Simulation summary

According to RPBE on r²SCAN geometries, one impact of a neutral 25 eV Ar atom on Si(111), with one H on each top Si atom (incident along the normal, aimed at a point 0.1 Å from the highest Si atom, on a line that passes 0.10 Å from H 1.5 Å above the top and 0.10 Å from Si at the top, slab at 0 K) (remark: not checked against measurements; one trajectory, not a mean) has a net impact-induced energy change after slab relaxation, counting departed species at rest and taking the unimpacted slab plus free projectile as zero of 8.29 eV.